Calculated properties

With DFT (r2SCAN), we obtain for fluorite-type CoSi2 [Fm-3m] (+4.5% shear strain between [110] and [001]) a lowest Γ-point phonon frequency excluding acoustic modes (imaginary reported as negative) of 327.0 1/cm. Calculations on ε-FeSi-type nickel monosilicide (under uniaxial strain of +2.4% in the [111] direction) with DFT (r2SCAN) yield a lowest Γ-point phonon frequency excluding acoustic modes (imaginary reported as negative) of 116.0 1/cm. Calculations on Ba2SnTe3 [P-3m1] with DFT (PBEsol) yield a lowest Γ-point phonon frequency excluding acoustic modes (imaginary reported as negative) of 41.95 1/cm, an isotropic average of the lattice thermal conductivity tensor at 300 K of 1.503 W/m-K, a κ_L (⊥ c, 300 K) of 1.406 W/m-K, a lattice thermal conductivity κ_L along c at 300 K of 1.696 W/m-K, an isotropic average of the lattice thermal conductivity tensor at 300 K in the absence of isotopic disorder of 1.510 W/m-K and an average ε_∞ of 9.507. Calculations on AuGaSe2 [I-42d] with DFT (PBEsol) (remark: without LO-TO splitting) yield a highest optical phonon frequency at Γ of 233 1/cm. Calculations on Zr2GaC [R-3m] with DFT-LDA yield a mean density of states in a window of roughly ±0.2 eV centred on E_F of 0.359 states/eV per atom and an average v_F of 4.934 10⁵ m/s. With hybrid DFT (HSE06), we obtain for Pb4S2SeTe [Cm] a formation enthalpy of -0.5 eV/atom. Calculations on Ge2C [I-4m2] (on the lattice of Si2C) with DFT (PBEsol) yield a mean density of states in a window of roughly ±0.2 eV centred on E_F of 0.189 states/eV per atom. Calculations on Ta2Pd3 [Fmmm] with DFT (PBEsol) yield a mean density of states in a window of roughly ±0.4 eV centred on E_F of 0.676 states/eV per atom. With DFT (r2SCAN), we obtain for In2AlPAs2 [Cm] a frequency of the highest optical mode at Γ in the computed cell of 410.3 1/cm. With rVV10, we obtain for TiSTe [P-6m2] (at 6 GPa) a net magnetization of 0.0 Bohr magnetons per atom. With rev-vdW-DF2, we obtain for Bi2S2Te [C2/m] ([100] axis strained by +1.5%, remaining dimensions unchanged) a lowest Γ-point phonon frequency excluding acoustic modes (imaginary reported as negative) of 44.65 1/cm. With DFT (r2SCAN), we obtain for alpha-BaZrP2O8 [C2/m] a lowest Γ-point phonon frequency excluding acoustic modes (imaginary reported as negative) of 42.65 1/cm, an average ε_∞ of 2.891 and a n_avg (long-wavelength limit, mean over directions) of 1.700.